Calculated properties

4H-SiC, Ti–O complex (Ti_Si–O_i), 4H polytype, charge -1, spin 1/2, on the quasi-cubic site of Si, about Cs symmetry, nucleus: Si with 4 C at 1.84 to 1.92 Å, 2.96 Å from the atom with the most spin
functional: PBEsol on HSE06 geometries
remark: this charge is never the stable one; sensitive to the k-mesh
net unpaired spin inside the atomic Voronoi polyhedron: 0.055 electrons